Simulation summary

compound; symmetry; case; theory; result
m-HfO2; -; Nb_Hf defect; r2SCAN meta-GGA; "Q_Bader(Nb), q = +1 2.89 e; Q_Bader(Nb), q = 0 2.52 e; Q_Bader(Nb), q = -1 2.11 e; Q_Bader(Nb), q = -2 1.89 e"
ZrO2; No. 137; Nb_Zr defect; r2SCAN meta-GGA; "Q_Bader(Nb), q = +1 2.87 e; Q_Bader(Nb), q = 0 2.50 e; Q_Bader(Nb), q = -1 2.07 e"